Compound; Symmetry; Case; Functional; Remark; Result; measured
Ni5Al2Ge; C2/m; Cu substituting for Al, 1 in 8; HLE17; doubtful: the average over energy may be far from the value at the Fermi level itself, and can even change the other way; N(E) within ~0.4 eV of EF 0.496 states/eV per atom; -
rhombohedral Co3Al4; R3m; (11-20) face, 4.1 Å thick film; HISS; doubtful; E_vac − EF 4.30 eV; -
tetragonal CoAl5; I4/mcm; neutral Co monovacancy, 24-atom supercell, Al-rich conditions; DFT (PBEsol); -; E_f 1.21 eV; -
tetragonal Mg5RhAg; P4/mmm; -; r2SCAN meta-GGA; -; "lattice constant a 4.568 Å; length of lattice vector c 6.589 Å"; -
rhombohedral Ca4AuAg2; R-3m; -; r2SCAN meta-GGA; -; "lattice constant a 5.166 Å; length of lattice vector c 25.29 Å"; -
orthorhombic PbCd3Se2Te2; Amm2; -; PET-OMat-S (machine-learned potential); -; ΔEf -0.47 eV per atom; -
AlBAs2; R3m; (11-20) surface, 9.2 Å film; DFT-LDA; doubtful: it includes the strain energy of another functional's geometry; surface energy 0.73 J/m²; -
Cd3Zn2S2Te3; Imm2; (100) surface, 8.6 Å film; r2SCAN meta-GGA; -; surface energy 0.30 J/m²; -
triclinic Fe2Si7GeAs3P5; P1; -; r2SCAN meta-GGA; -; "strong-absorption onset (α = 10 μm⁻¹) 2.021 eV; reflectivity at 589 nm 45.41 %; optical constant n at 589 nm 5.048; extinction coefficient at 589 nm 0.643; optical constant n at 193 nm 1.574; extinction coefficient at 193 nm 3.119"; -
Ca2SnO4; Pbam; Zn substituting for Ca, 1 in 8; DFT (PBEsol); -; "theoretical max. energy gap near EF 2.577 eV; theoretical ε(lowest unoccupied) − ε(highest occupied) 2.577 eV"; undoped Ca2SnO4 (Pbam): band gap = 5.05 eV
Ga3Al3P5As; P2; -; r2SCAN meta-GGA; -; "lattice constant a 5.501 Å; b-axis lattice constant 5.499 Å; length of lattice vector c 8.697 Å"; -
cubic SiC2N4; Pn-3m; Pt dopant on a Si site, 1 in every 8 substituted; HSE06 hybrid DFT; -; "theoretical max. energy gap near EF 2.997 eV; theoretical ε(lowest unoccupied) − ε(highest occupied) 0.705 eV; total spin moment per cell 4 μB; maximum site-projected spin moment 1.832 μB"; -
tetragonal Rb2VCl4Br2; I4/mmm; Cs dopant on a Rb site, 1 in every 8 substituted; HSE06 hybrid DFT; -; "total spin moment per cell 4 μB; maximum site-projected spin moment 1.006 μB"; -
tetragonal NbV4W5; P4/mmm; (110) face, 8.7 Å thick film; vdW-DF2; -; N(E) within ~0.2 eV of EF 0.927 states/eV per atom; -
tetragonal Y2Ni4AuAs3; P-4m2; neutral Y monovacancy, vs. pure elements, 30 atoms/cell; HSE06 hybrid DFT; doubtful: it includes the strain energy of another functional's geometry; E_f 4.66 eV; -
rhombohedral YTaN2; R-3m; Lu dopant on an Y site, 1 in every 7 substituted; HSE06 hybrid DFT; -; substitutional energy -0.01 eV; -
CeNi2Si2; I4/mmm; -; PET-OMat-S (machine-learned potential); -; ΔEf -0.80 eV per atom; -
cubic TaRuFeAl; F-43m; -; HISS; -; average electron effective mass 0.25 m₀; -
rhombohedral Si7CGe6; R3; -; HSE06 hybrid DFT; -; "theoretical max. energy gap near EF 1.185 eV; theoretical ε(lowest unoccupied) − ε(highest occupied) 1.185 eV"; -
orthorhombic NbV3Rh4In2; Amm2; -; r2SCAN meta-GGA; doubtful: the average over energy may be far from the value at the Fermi level itself, and can even change the other way; N(E) within ~0.4 eV of EF 0.757 states/eV per atom; -
tetragonal La3Cr2N6; I4/mmm; (101) face, 11.2 Å thick film; vdW-DF; -; "N(E) within ~0.2 eV of EF 0.413 states/eV per atom; spin polarisation near the Fermi level 33.79 %"; -
rhombohedral Ga4BP5; R3m; -; DFT-LDA; -; "theoretical max. energy gap near EF 0.713 eV; theoretical ε(lowest unoccupied) − ε(highest occupied) 0.713 eV"; -
orthorhombic NiZn6; Cmcm; Cd dopant on a Zn site (next to 2 Ni and 7 Zn), 1 in every 24 substituted; r2SCAN+rVV10; -; substitutional energy 0.18 eV; -
In8Bi7P; Imm2; -; BLYP; doubtful: it includes the strain energy of another functional's geometry; ΔEf -0.01 eV per atom; -